## ZrTi4C5 in I4/m, cell parameters taken from TaTi4C5
PBEsol results
resistivity at 300 K: 13.5 μΩ cm

## TiTa2Mo in F-43m, cell parameters taken from TiV2Mo
r2SCAN results
resistivity at 300 K: 14.7 μΩ cm